Calculated properties

Task: estimate the r²SCAN result for indium gallium nitride (InGaN2) (space group P-4m2) ((001)-plane biaxial strain: -1%).
Answer: energy relative to the unstrained cell 1.757 meV/atom and mean in-plane stress, positive in tension -2.051 GPa

Q: What does MACE-MPA-0 (machine-learned potential) give for V3Al2N (space group P4132) (+1% biaxial strain in the (001) plane)?
A: The energy relative to the unstrained cell is 2.922 meV/atom and the mean in-plane stress, positive in tension is 3.789 GPa.

Task: estimate the MACE-MPA-0 (machine-learned potential) result for cristobalite-type boron phosphate (space group I-4) (-1.5% [110] uniaxial strain).
Answer: energy relative to the unstrained cell 0.738 meV/atom and uniaxial stress, positive in tension -1.396 GPa

Q: What does SevenNet-l3i5 (machine-learned potential) give for indium gallium aluminum antimonide (In2GaAlSb4) (space group Pmm2) (+2% biaxial strain in (001), no Poisson relaxation)?
A: The energy relative to the unstrained cell is 6.563 meV/atom and the mean in-plane stress, positive in tension is 1.528 GPa.

Q: What does GFN1-xTB (tight binding) give for titanium niobium nitride (Ti4NbN5) (space group C2/m) ((010)-plane biaxial strain: -1%)?
A: The energy relative to the unstrained cell is 2.115 meV/atom and the mean in-plane stress, positive in tension is -4.490 GPa.

Task: estimate the SevenNet-0 (machine-learned potential) result for cubic SrTiO3 (space group Pm-3m) (+1.2% uniaxial strain along [111]).
Answer: energy relative to the unstrained cell 1.330 meV/atom and uniaxial stress, positive in tension 2.894 GPa

Task: estimate the PBE result for KIn2CSb (space group P4mm) ((001)-plane biaxial strain: -1.5%).
Answer: energy relative to the unstrained cell 2.603 meV/atom and mean in-plane stress, positive in tension -0.849 GPa

Q: What does PBE give for antiperovskite Ti3AlN ((001)-plane biaxial strain: +1.5%)?
A: The energy relative to the unstrained cell is 2.914 meV/atom and the mean in-plane stress, positive in tension is 2.605 GPa.

Task: estimate the SevenNet-l3i5+D3(BJ) (machine-learned potential) result for TiSiO4 (titanium orthosilicate) (space group P2) (+1.6% [010] uniaxial strain).
Answer: energy relative to the unstrained cell 0.438 meV/atom and uniaxial stress, positive in tension 0.553 GPa

Task: estimate the SCAN result for shandite Ni3Pb2S2 ((0001)-plane biaxial strain: +3%) (remark: doubtful).
Answer: energy relative to the unstrained cell 10.36 meV/atom

Q: What does r2SCAN+rVV10 give for trigonal selenium (-2% [0001] uniaxial strain) (remark: doubtful: it relaxed to a cell whose proportions differ from the given one's by over 8%)?
A: The energy relative to the unstrained cell is 1.902 meV/atom and the uniaxial stress, positive in tension is -1.181 GPa.

Q: What does PBEsol give for pseudobrookite magnesium dititanate ((100)-plane biaxial strain: +1%)?
A: The energy relative to the unstrained cell is 1.713 meV/atom and the mean in-plane stress, positive in tension is 2.469 GPa.

Q: What does SevenNet-0+D3(BJ) (machine-learned potential) give for silver iodide-IV ((001)-plane biaxial strain: +3%)?
A: The energy relative to the unstrained cell is 1.653 meV/atom and the mean in-plane stress, positive in tension is 0.264 GPa.

Task: estimate the PBEsol result for 3C-silicon carbide (+3.6% uniaxial deformation along [110], cell otherwise fixed).
Answer: energy relative to the unstrained cell 19.74 meV/atom and uniaxial stress, positive in tension 16.39 GPa

Task: estimate the PBE result for hafnium zirconium oxide (Hf3ZrO8) (space group P-42m) ((001)-plane biaxial strain: -2.25%).
Answer: energy relative to the unstrained cell 20.38 meV/atom and mean in-plane stress, positive in tension -13.06 GPa

Task: estimate the PET-OMat-S (machine-learned potential) result for Ca2TiSiO6 (space group Fm-3m) (+2.4% [001] uniaxial strain).
Answer: energy relative to the unstrained cell 4.565 meV/atom and uniaxial stress, positive in tension 5.621 GPa

Task: estimate the LDA result for Sn5Se2Te3 (space group R-3m) (-1.2% [0001] uniaxial strain).
Answer: energy relative to the unstrained cell 0.610 meV/atom and uniaxial stress, positive in tension -0.565 GPa

Q: What does AM05 give for magnesium cadmium oxide (MgCd3O4) (space group P3m1) (+0.5% [0001] uniaxial strain)?
A: The energy relative to the unstrained cell is 0.081 meV/atom and the uniaxial stress, positive in tension is 0.392 GPa.

Task: estimate the PBE result for Mg2AsCl (space group P3m1) (+2.4% biaxial strain in the (0001) plane).
Answer: energy relative to the unstrained cell 7.394 meV/atom and mean in-plane stress, positive in tension 2.202 GPa

Task: estimate the PET-OMat-S (machine-learned potential) result for Ga5N2As3 (space group C2) ((100)-plane biaxial strain: -3%).
Answer: energy relative to the unstrained cell 17.79 meV/atom and mean in-plane stress, positive in tension -5.442 GPa

Task: estimate the PBE result for AuCuSn8 intermetallic (space group C222) (-1.6% [010] uniaxial strain).
Answer: energy relative to the unstrained cell 0.999 meV/atom and uniaxial stress, positive in tension -0.734 GPa

Task: estimate the SevenNet-l3i5 (machine-learned potential) result for MnFeCo3Ni3 intermetallic (space group P-4m2) (-3% biaxial strain in (001), no Poisson relaxation).
Answer: energy relative to the unstrained cell 26.88 meV/atom and mean in-plane stress, positive in tension -13.64 GPa

Task: estimate the GFN1-xTB (tight binding) result for a sheet of MoSSe (under an in-plane biaxial strain of +1%).
Answer: energy relative to the unstrained cell 1.963 meV/atom and mean in-plane stress, positive in tension 0.971 N/m

Q: What does PET-OMAD-S (machine-learned potential) give for SnPbSeTe (space group P4/mmm) (-1.5% [001] uniaxial strain)?
A: The energy relative to the unstrained cell is 2.774 meV/atom and the uniaxial stress, positive in tension is -2.033 GPa.

Task: estimate the Stillinger-Weber (force field) result for Zn5Se2Te3 (space group R3m) ((0001)-plane biaxial strain: -1.2%).
Answer: energy relative to the unstrained cell 3.529 meV/atom and mean in-plane stress, positive in tension -1.901 GPa

Q: What does PBE give for gallium aluminum antimonide (Ga2AlSb3) (space group Imm2) ((001)-plane biaxial strain: +2.4%)?
A: The energy relative to the unstrained cell is 7.602 meV/atom and the mean in-plane stress, positive in tension is 1.663 GPa.

Task: estimate the LDA result for hexagonal GST ((0001)-plane biaxial strain: -1.6%).
Answer: energy relative to the unstrained cell 4.019 meV/atom and mean in-plane stress, positive in tension -1.337 GPa

Task: estimate the r²SCAN result for Sn2Si4C3Ge3 (space group Cm) ((010)-plane biaxial strain: +1.2%).
Answer: energy relative to the unstrained cell 3.623 meV/atom and mean in-plane stress, positive in tension 2.834 GPa

Task: estimate the LDA result for a sheet of palladium tantalum niobium selenide (PdTaNbSe6) (under an in-plane biaxial strain of +4.8%) (remark: doubtful).
Answer: energy relative to the unstrained cell 42.12 meV/atom

Task: estimate the PET-OMAD-S (machine-learned potential) result for Au5Sn intermetallic (space group R32) ((0001)-plane biaxial strain: -2.25%).
Answer: energy relative to the unstrained cell 6.253 meV/atom and mean in-plane stress, positive in tension -3.192 GPa

Task: estimate the PET-OMAD-S (machine-learned potential) result for platinum cobalt nickel silicide (PtCoNi2Si4) (space group Pm) (+1.6% uniaxial deformation along [010], cell otherwise fixed).
Answer: energy relative to the unstrained cell 2.229 meV/atom and uniaxial stress, positive in tension 3.527 GPa

Task: estimate the PBE+D3(BJ) result for γ-InSe (space group R3m) (+1% uniaxial strain along [0001]).
Answer: energy relative to the unstrained cell 0.265 meV/atom and uniaxial stress, positive in tension 0.289 GPa